TiSnSi2O8 [P3, trigonal]; GW (G0W0@PBE); calculated Eg 6.4 eV
La2Ag3Ni3Al4 [Amm2, orthorhombic]; PBEsol (remark: doubtful: it includes the strain energy of another functional's geometry); heat of formation -0.4 eV atom⁻¹
WMoO6 [Amm2, orthorhombic], +3.38% shear strain between [010] and [001]; HSE06; calculated Eg 2.4 eV
WSTe [R3m], at 2 GPa; PBE0; calculated Eg 1.5 eV